First-principles data

compound  system  theory  result
planar-constrained hexagonal h-GaN with 8.33% of the cations replaced by Li and 16.7% by Ti  fully relaxed, single Ga36Ti8Li4N48 SQS  r2SCAN+rVV10  mean Ga charge state from Bader partitioning, positive for electron loss 1.70 e; mean Ti charge state from Bader partitioning, positive for electron loss 2.06 e; mean Li charge state from Bader partitioning, positive for electron loss 0.88 e; mean N charge state from Bader partitioning, positive for electron loss -1.69 e
Ga,P co-doped antipolar orthorhombic Pbca Hf0.5Zr0.5O2 with 6.25% Ga and 6.25% P on the cation sites  fully relaxed, single Hf14Zr14Ga2P2O64 SQS  r2SCAN+rVV10  mean Ga charge state from Bader partitioning, positive for electron loss 2.01 e; mean Hf charge state from Bader partitioning, positive for electron loss 2.73 e; mean Zr charge state from Bader partitioning, positive for electron loss 2.69 e; mean P charge state from Bader partitioning, positive for electron loss 3.84 e; mean O charge state from Bader partitioning, positive for electron loss -1.37 e